{"formula": "W(110) (clean surface)", "case": "surface W atom (bonded to H and 10 W, and to C and Hf of the adsorbate; 0.1 Å above the adsorbate-free surface's top heavy atom) beside reacted HfCp2Cl2 (split into C10H9ClHf (on W), H (on W) and Cl (on W)), surface concentration Γ = 0.88 nm⁻²", "xc": "RPBE ΔSCF on r²SCAN+rVV10 geometries", "remark": "its lab check passed, but had no case like this; other products may be lower", "W 4f7/2 core-level binding energy relative to EF (calibrated against one experimental peak) [eV]": 31.28, "W 4f7/2 CLS relative to the substrate component [eV]": -0.11}